First-principles data

[DFT-r2SCAN] monoclinic WP2, (100) facet, t_film = 14.9 Å: E_vac − EF = 4.7 eV